Calculated properties

| crystal | theory | interfacial work of separation [J m-2] | smallest cross-interface atomic separation [Å] | potential step due to the interface dipole [eV] |
|---|---|---|---|---|
| monoclinic Ga2O3(100)/Ca3WO6(001) junction | r2SCAN+rVV10 | 1.44 | 1.89 | 1.70 |